Computed values

| Compound | Space group | System | Method | Remark | Result |
|---|---|---|---|---|---|
| zincblende GaP | F-43m | V_Ga–V_P pair, charge -3, spin 1/2, about Cs symmetry, nucleus: P with 4 Ga at 2.34 to 2.42 Å, 5.77 Å from the atom with the most spin, mean of 2 alike | PBEsol on HSE06 geometries | the isotropic part lacks core polarization; in a test radical the isotropic part was over 25% off the all-electron value | ³¹P Fermi contact hyperfine constant 127 MHz; ³¹P anisotropic hyperfine coupling constant b (A∥ = a + 2b) 9.27 MHz |
| asymmetric (-3 3 -4)/(0 3 -1) interface between θ-CuAl2 grains misoriented by 60° | - | - | DFT-r2SCAN | - | area-normalised excess volume 0.04 Å; shortest Al–Al interatomic distance 2.58 Å; nearest-neighbor Al-Cu distance (shortest) 2.42 Å; shortest Cu–Cu interatomic distance 2.39 Å |
| Ru | P63/mmc | Ru vacancy pair | RPBE | the same calculation in r2SCAN missed its lab check on diffusion in compounds, but not in pure metals | formation energy E_f 5.11 eV |
| Cl + La system (two neutral atoms in free space) | - | lowest state found, referenced to the free atoms | scalar-relativistic MP2 | not checked against measurements | pair potential V(r) at r = 1.5 Å 21.78 eV; pair potential V(r) at r = 1.6 Å 12.90 eV; pair potential V(r) at r = 1.8 Å 2.537 eV; pair potential V(r) at r = 2 Å -2.428 eV; pair potential V(r) at r = 2.2 Å -4.628 eV |
| amorphous phase of In-Ga-Zn-O with 1:3:6 cation stoichiometry | - | O atom (bonded to 1 In, 1 Ga and 2 Zn at 1.84 to 2.19 Å), pristine, quenched model 1 | r2SCAN with semicore states | such values missed their lab check; a learned potential made the glass; the sign means little, as η is near 1 | nuclear quadrupole coupling constant C_Q of ¹⁷O -3.77 MHz |
| gas-phase reaction RhCl3 + CH3OH → Rh(CH3O)Cl2 + HCl | - | - | ωB97X-D3(BJ) | a ground state's spin is unsure | reaction entropy ΔS_r (298 K, 1 bar) -14.2 J/(mol K); ΣZPE(products) − ΣZPE(reactants) -9.8 kJ/mol |
| amorphous InGaZnO4 of low density (4.75 g/cm³) | - | Zn atom (bonded to 4 O; 3.70 Å from the defect) at interstitial H (charge -1; as a hydroxyl; nearest metals Ga at 2.5 Å, Zn at 2.5 Å, Ga at 2.9 Å, Zn at 2.9 Å and Zn at 3.2 Å) | HSE06 on r2SCAN geometries | such values missed their lab check; a learned potential made the glass; metals trap two of the electrons, and in HSE06 such forms are almost never as stable as charge +1; includes a lasting rearrangement of the glass | ⁶⁷Zn C_Q 37.3 MHz |
| α-cristobalite SiO2(101) surface with 4.9 single silanol groups per nm² | - | band of the bend of OH bonded to Si (mixed with the motion of the slab's own bonds; Si-O stretch of OH bonded to Si; 2 modes per cell) at the reacting site before the step O-H* + RuCp2 → O-Ru(C5H5)* + CpH, in-plane cell area of 1.6 nm² | r2SCAN+rVV10 | such values missed their lab check in r2SCAN+rVV10 | harmonic band position averaged over modes with intensities as weights 982 cm-1; harmonic wavenumber after deuteration (H → D) 770 cm-1 |
| amorphous HfO2 with 6.7 OH per nm² | - | reaction HfI4 → HfI4* (between the inhibitors) at a full inhibitor layer of (dimethylamino)trimethylsilane (bound by SiMe3(NMe2) + H* → SiC3H9* + C2H7N; 2.5 per nm²), less one molecule per cell,, 1.19 nm² cell | r2SCAN+rVV10 | not checked against measurements; one patch of a glass that a learned potential made | ΔE, separated reactants → adsorbed products -2.06 eV |
| one F atom replacing one O atom in amorphous In-Ga-Zn oxide (In:Ga:Zn atomic ratio 1:3:2) | - | parent site O, CN = 3: Ga 1.85 Å, In 2.09 Å, In 2.09 Å, Fermi level: CBM, references: ½F2, ½O2 | HISS | a learned potential made the glass; not checked against measurements; one site in one model | formation energy in charge state +1 -0.07 eV; formation energy in charge state -1 -0.07 eV |
| an isolated pair of neutral Ni and Ru atoms | - | lowest electronic state found, the interaction energy over the bare nuclei's repulsion | scalar-relativistic r2SCAN | not checked against measurements | screening function at an interatomic distance of 0.7 Å 0.0217; screening function at an interatomic distance of 0.8 Å 0.0141; screening function at an interatomic distance of 0.9 Å 0.00933; screening function at an interatomic distance of 1 Å 0.00622; screening function at an interatomic distance of 1.1 Å 0.00410; screening function at an interatomic distance of 1.2 Å 0.00266 |
| rocksalt YSb | - | - | RPBE + Boltzmann transport with electron-phonon scattering | the same calculation in r2SCAN missed its lab check; without dispersion, so weakly bound layers or chains may lie too far apart | phonon-limited electrical resistivity at 295 K 23.8 μΩ·cm; carrier mean free path of the electrons at 295 K, as the ρλ product over the electron-phonon resistivity 26.6 nm |
| the gas-phase dissociative electron attachment e⁻ + CFI2 → CFI⁻ + I | - | - | B2GP-PLYP-D3(BJ)//ωB97X-D3(BJ) | not checked against measurements | thermodynamic threshold (T = 0 K) -0.11 eV |
| wurtzite AlN with Zn on 4.17% of the cation sites and Ti on 4.17% of the cation sites | - | stress-free, one quasi-random Al44Zn2Ti2N48 cell | DFT-HSE06 | this method missed its lab check | computed band gap E_g (counting any defect levels) 4.29 eV |
| gas-phase dissociation ZnCl(OPh)⁻ → Zn(OPh)⁻ + Cl | - | - | ωB97M-V//ωB97X-D3(BJ) | not checked against measurements | 0 K dissociation energy 3.35 eV |
| Al(110) surface carrying 2.2 adsorbed bromine atoms per nm², with no termination before adsorption | - | surface area of 0.90 nm² per cell | r2SCAN+rVV10 | from a provisional projection | pre-modification mean ICOHP of the Al-Al back bonds that survive, at surface Al that becomes bonded to 1 added Br -2.21 eV; avg. ICOHP (Al–Al back bonds, intact), after modification, surface Al bound to 1 added Br -1.93 eV |
| Mg + Y system (two neutral atoms in free space) | - | lowest state found, a positive value means Y is the positive end of the dipole | scalar-relativistic r2SCAN | - | dipole moment μ at an interatomic distance of 0.5 Å 4.04 D; dipole moment μ at an interatomic distance of 0.6 Å 2.38 D; dipole moment μ at an interatomic distance of 0.7 Å 3.67 D; dipole moment μ at an interatomic distance of 0.8 Å 3.57 D; dipole moment μ at an interatomic distance of 0.9 Å 3.31 D; dipole moment μ at an interatomic distance of 1 Å 4.14 D |
| antipolar orthorhombic (Pbca) ZrO2 with Sc on 6.25% of the cation sites and Nb on 6.25% of the cation sites | - | stress-free, one quasi-random Zr28Sc2Nb2O64 cell | r2SCAN+rVV10 | - | cell volume normalised by the number of cation sites 33.35 Å^3 |
| Bi3In5 | I4/mcm | geometry optimized at the r²SCAN level | DFT-HSE06 | without dispersion, so weakly bound layers or chains may lie too far apart | mean Fermi velocity v_F 6.98 ×10⁵ m/s |
| oxygen-deficient, lanthanum-doped ZrO2 in the tetragonal P42/nmc structure (compensating vacancies on 1.56% of O sites, dopants on 6.25% of cation sites and filling one by one the adjacent cation layers stacked along b of the polar cell) | - | Zr30La2O63 supercell, zero stress | DFT-r2SCAN | the same calculation in r2SCAN+rVV10 missed its lab check; the tetragonal cell is distorted, and is tetragonal only on average | ⟨ε^S⟩, static relative permittivity 47.3; lowest eigenvalue of the clamped static dielectric tensor 22.9; intermediate principal value of the clamped static dielectric tensor 51.9; maximum principal value of the clamped static dielectric tensor (constant strain) 67.0 |
| monoclinic Hf0.5Zr0.5O2, space group P21/c, doped with aluminum (12.5% of cation sites) and containing 3.12% compensating oxygen vacancies | - | in-plane lattice fixed to the polar phase's (111) plane at +2% biaxial strain, most stable orientation of this phase, one Hf14Zr14Al4O62 special quasirandom structure | r2SCAN+rVV10 | not checked against measurements | short lattice constant of the pseudocubic cell 4.900 Å; intermediate pseudocubic lattice constant 5.100 Å; long-axis lattice parameter of the pseudocubic cell 5.311 Å |
| GaN (wurtzite), Be content 8.33% and Zr content 8.33% of cation sites | - | σ = 0, single SQS configuration, Ga40Be4Zr4N48 | r2SCAN+rVV10 | - | average Born effective charge of Ga perpendicular to the c axis 2.65 e; mean Born dynamical charge of Ga along [0001] or [001] (c axis) 2.80 e; average Born effective charge of Be perpendicular to the c axis 1.87 e; mean Born dynamical charge of Be along [0001] or [001] (c axis) 2.02 e; average Born effective charge of Zr perpendicular to the c axis 3.86 e; mean Born dynamical charge of Zr along [0001] or [001] (c axis) 4.29 e |
| amorphous phase of In-Ga-Zn-O with 2:1:2 cation stoichiometry | - | H atom (neighbours Ga at 1.57 Å (which has 3 O); nearest O at 2.52 and 2.76 Å) at an O vacancy holding one H (charge +1; as H on metal; the missing O was bonded to 3 In and 1 Ga; nearest metals Ga at 1.8 Å, In at 2.4 Å, In at 2.5 Å, In at 2.5 Å and Ga at 3.6 Å) | DFT-r2SCAN | such values missed their lab check, which had only other elements; a learned potential made the glass | ²H quadrupole coupling constant C_Q 0.073 MHz; η_Q 0.00 |
| amorphous phase of In-Ga-Zn-O with 4:1:1 cation stoichiometry | - | Zn atom (bonded to 4 O; to 5 O without the defect; 2.53 Å from the defect) at an O vacancy (charge 0; the missing O was bonded to 1 In, 1 Ga and 2 Zn; nearest metals Ga at 1.6 Å, In at 1.7 Å, Zn at 2.4 Å, Zn at 2.5 Å and Zn at 3.5 Å) | DFT-r2SCAN | such values missed their lab check; a learned potential made the glass; the sign means little, as η is near 1 | ⁶⁷Zn C_Q -13.3 MHz; η_Q 0.96 |